{"compound": "BaAg2In", "space_group": "P63/mmc", "method": "r²SCAN", "Drude plasma energy ħΩ_p [eV]": 4.67, "root mean square (RMS) electron velocity on the Fermi surface [×10⁵ m/s]": 6.55, "product of resistivity and mean free path [×10⁻¹⁶ Ω m²]": 17.1, "minimum plasma frequency [eV]": 2.48, "largest principal value of ω_p [eV]": 5.45, "best-axis ρλ [×10⁻¹⁶ Ω m²]": 13.6}
{"compound": "La6In5Sn", "space_group": "Cmmm", "method": "r²SCAN", "Drude plasma energy ħΩ_p [eV]": 2.91, "root mean square (RMS) electron velocity on the Fermi surface [×10⁵ m/s]": 4.98, "product of resistivity and mean free path [×10⁻¹⁶ Ω m²]": 34.2, "minimum plasma frequency [eV]": 2.78, "largest principal value of ω_p [eV]": 3.09, "best-axis ρλ [×10⁻¹⁶ Ω m²]": 30.5}
{"compound": "Y3RhPt2", "space_group": "Cmmm", "method": "r²SCAN", "Drude plasma energy ħΩ_p [eV]": 5.94, "root mean square (RMS) electron velocity on the Fermi surface [×10⁵ m/s]": 7.75, "product of resistivity and mean free path [×10⁻¹⁶ Ω m²]": 11.0, "minimum plasma frequency [eV]": 5.88, "largest principal value of ω_p [eV]": 5.98, "best-axis ρλ [×10⁻¹⁶ Ω m²]": 10.8}
{"compound": "MgAl4", "space_group": "Immm", "method": "r²SCAN", "Drude plasma energy ħΩ_p [eV]": 10.26, "root mean square (RMS) electron velocity on the Fermi surface [×10⁵ m/s]": 13.6, "product of resistivity and mean free path [×10⁻¹⁶ Ω m²]": 6.66, "minimum plasma frequency [eV]": 10.08, "largest principal value of ω_p [eV]": 10.57, "best-axis ρλ [×10⁻¹⁶ Ω m²]": 6.26}
{"compound": "LaCu2AlGe", "space_group": "P4/nmm", "method": "r²SCAN", "Drude plasma energy ħΩ_p [eV]": 4.74, "root mean square (RMS) electron velocity on the Fermi surface [×10⁵ m/s]": 6.21, "product of resistivity and mean free path [×10⁻¹⁶ Ω m²]": 14.9, "minimum plasma frequency [eV]": 4.22, "largest principal value of ω_p [eV]": 4.98, "best-axis ρλ [×10⁻¹⁶ Ω m²]": 13.3}
{"compound": "η-Ti3NiAl2O", "method": "r²SCAN", "Drude plasma energy ħΩ_p [eV]": 1.77, "root mean square (RMS) electron velocity on the Fermi surface [×10⁵ m/s]": 1.72, "product of resistivity and mean free path [×10⁻¹⁶ Ω m²]": 28.9}
{"compound": "MoRh", "space_group": "P4/mmm", "method": "r²SCAN", "Drude plasma energy ħΩ_p [eV]": 7.49, "root mean square (RMS) electron velocity on the Fermi surface [×10⁵ m/s]": 7.97, "product of resistivity and mean free path [×10⁻¹⁶ Ω m²]": 7.25, "minimum plasma frequency [eV]": 7.12, "largest principal value of ω_p [eV]": 7.68, "best-axis ρλ [×10⁻¹⁶ Ω m²]": 6.99}
{"compound": "bcc Tl", "method": "r²SCAN", "Drude plasma energy ħΩ_p [eV]": 8.37, "root mean square (RMS) electron velocity on the Fermi surface [×10⁵ m/s]": 13.3, "product of resistivity and mean free path [×10⁻¹⁶ Ω m²]": 9.67}
{"compound": "Ir2In2B", "space_group": "Immm", "method": "r²SCAN", "Drude plasma energy ħΩ_p [eV]": 5.56, "root mean square (RMS) electron velocity on the Fermi surface [×10⁵ m/s]": 8.19, "product of resistivity and mean free path [×10⁻¹⁶ Ω m²]": 13.7, "minimum plasma frequency [eV]": 4.01, "largest principal value of ω_p [eV]": 7.16, "best-axis ρλ [×10⁻¹⁶ Ω m²]": 8.53}
{"compound": "ordered Ba0.25Sr0.75Mg2", "space_group": "R3m", "method": "r²SCAN", "Drude plasma energy ħΩ_p [eV]": 3.46, "root mean square (RMS) electron velocity on the Fermi surface [×10⁵ m/s]": 4.17, "product of resistivity and mean free path [×10⁻¹⁶ Ω m²]": 19.4, "minimum plasma frequency [eV]": 3.36, "largest principal value of ω_p [eV]": 3.50, "best-axis ρλ [×10⁻¹⁶ Ω m²]": 18.8}
{"compound": "ScRuSn", "space_group": "Cmcm", "method": "r²SCAN", "Drude plasma energy ħΩ_p [eV]": 3.85, "root mean square (RMS) electron velocity on the Fermi surface [×10⁵ m/s]": 4.60, "product of resistivity and mean free path [×10⁻¹⁶ Ω m²]": 16.2, "minimum plasma frequency [eV]": 3.61, "largest principal value of ω_p [eV]": 4.10, "best-axis ρλ [×10⁻¹⁶ Ω m²]": 15.1}
{"compound": "CaMgZn", "space_group": "P-62m", "method": "r²SCAN", "Drude plasma energy ħΩ_p [eV]": 4.97, "root mean square (RMS) electron velocity on the Fermi surface [×10⁵ m/s]": 5.64, "product of resistivity and mean free path [×10⁻¹⁶ Ω m²]": 12.6, "minimum plasma frequency [eV]": 4.66, "largest principal value of ω_p [eV]": 5.54, "best-axis ρλ [×10⁻¹⁶ Ω m²]": 10.4}
{"compound": "Nd2Mn3Cu9As7", "space_group": "P-6", "method": "r²SCAN", "Drude plasma energy ħΩ_p [eV]": 1.12, "root mean square (RMS) electron velocity on the Fermi surface [×10⁵ m/s]": 3.03, "product of resistivity and mean free path [×10⁻¹⁶ Ω m²]": 126, "minimum plasma frequency [eV]": 0.87, "largest principal value of ω_p [eV]": 1.49, "best-axis ρλ [×10⁻¹⁶ Ω m²]": 70.5}
{"compound": "SrMg9Ir2", "space_group": "I41/amd", "method": "r²SCAN", "Drude plasma energy ħΩ_p [eV]": 2.90, "root mean square (RMS) electron velocity on the Fermi surface [×10⁵ m/s]": 4.11, "product of resistivity and mean free path [×10⁻¹⁶ Ω m²]": 25.6, "minimum plasma frequency [eV]": 2.78, "largest principal value of ω_p [eV]": 3.13, "best-axis ρλ [×10⁻¹⁶ Ω m²]": 22.1}
{"compound": "Sr3CaAg", "space_group": "Cm", "method": "r²SCAN", "Drude plasma energy ħΩ_p [eV]": 1.79, "root mean square (RMS) electron velocity on the Fermi surface [×10⁵ m/s]": 2.46, "product of resistivity and mean free path [×10⁻¹⁶ Ω m²]": 43.3, "minimum plasma frequency [eV]": 1.54, "largest principal value of ω_p [eV]": 2.04, "best-axis ρλ [×10⁻¹⁶ Ω m²]": 35.7}
{"compound": "Bi4As3", "space_group": "R-3m", "method": "r2SCAN+rVV10", "Drude plasma energy ħΩ_p [eV]": 7.19, "root mean square (RMS) electron velocity on the Fermi surface [×10⁵ m/s]": 11.1, "product of resistivity and mean free path [×10⁻¹⁶ Ω m²]": 11.2, "minimum plasma frequency [eV]": 6.83, "largest principal value of ω_p [eV]": 7.88, "best-axis ρλ [×10⁻¹⁶ Ω m²]": 9.42}
{"compound": "La3Cu2Ga4", "space_group": "C2/m", "method": "r²SCAN", "Drude plasma energy ħΩ_p [eV]": 2.70, "root mean square (RMS) electron velocity on the Fermi surface [×10⁵ m/s]": 3.23, "product of resistivity and mean free path [×10⁻¹⁶ Ω m²]": 24.6, "minimum plasma frequency [eV]": 1.83, "largest principal value of ω_p [eV]": 3.38, "best-axis ρλ [×10⁻¹⁶ Ω m²]": 16.5}
{"compound": "ordered Mg4In2.5Ga0.5", "space_group": "I-4", "method": "r²SCAN", "Drude plasma energy ħΩ_p [eV]": 4.55, "root mean square (RMS) electron velocity on the Fermi surface [×10⁵ m/s]": 6.80, "product of resistivity and mean free path [×10⁻¹⁶ Ω m²]": 18.2, "minimum plasma frequency [eV]": 4.34, "largest principal value of ω_p [eV]": 4.93, "best-axis ρλ [×10⁻¹⁶ Ω m²]": 17.6}
{"compound": "LaCu6Ga6", "space_group": "Immm", "method": "r²SCAN", "Drude plasma energy ħΩ_p [eV]": 5.32, "root mean square (RMS) electron velocity on the Fermi surface [×10⁵ m/s]": 8.37, "product of resistivity and mean free path [×10⁻¹⁶ Ω m²]": 15.1, "minimum plasma frequency [eV]": 4.87, "largest principal value of ω_p [eV]": 6.09, "best-axis ρλ [×10⁻¹⁶ Ω m²]": 11.5}
{"compound": "BaLaPd2Ga2", "space_group": "P-3m1", "method": "r²SCAN", "Drude plasma energy ħΩ_p [eV]": 4.13, "root mean square (RMS) electron velocity on the Fermi surface [×10⁵ m/s]": 5.07, "product of resistivity and mean free path [×10⁻¹⁶ Ω m²]": 16.0, "minimum plasma frequency [eV]": 3.15, "largest principal value of ω_p [eV]": 4.54, "best-axis ρλ [×10⁻¹⁶ Ω m²]": 14.2}
{"compound": "Ta2VMo", "space_group": "P4/mmm", "method": "r²SCAN", "Drude plasma energy ħΩ_p [eV]": 4.81, "root mean square (RMS) electron velocity on the Fermi surface [×10⁵ m/s]": 3.82, "product of resistivity and mean free path [×10⁻¹⁶ Ω m²]": 9.17, "minimum plasma frequency [eV]": 4.39, "largest principal value of ω_p [eV]": 5.01, "best-axis ρλ [×10⁻¹⁶ Ω m²]": 8.38}
{"compound": "Ta6Cr7", "space_group": "R-3m", "method": "r²SCAN", "Drude plasma energy ħΩ_p [eV]": 2.94, "root mean square (RMS) electron velocity on the Fermi surface [×10⁵ m/s]": 2.50, "product of resistivity and mean free path [×10⁻¹⁶ Ω m²]": 16.0, "minimum plasma frequency [eV]": 2.33, "largest principal value of ω_p [eV]": 3.20, "best-axis ρλ [×10⁻¹⁶ Ω m²]": 14.0}
{"compound": "La2PdPt3Zn4", "space_group": "P-4m2", "method": "r²SCAN", "Drude plasma energy ħΩ_p [eV]": 4.17, "root mean square (RMS) electron velocity on the Fermi surface [×10⁵ m/s]": 5.51, "product of resistivity and mean free path [×10⁻¹⁶ Ω m²]": 16.3, "minimum plasma frequency [eV]": 3.60, "largest principal value of ω_p [eV]": 4.43, "best-axis ρλ [×10⁻¹⁶ Ω m²]": 14.2}
{"compound": "Y2PtAg", "space_group": "Fm-3m", "method": "r²SCAN", "Drude plasma energy ħΩ_p [eV]": 5.27, "root mean square (RMS) electron velocity on the Fermi surface [×10⁵ m/s]": 6.35, "product of resistivity and mean free path [×10⁻¹⁶ Ω m²]": 11.4}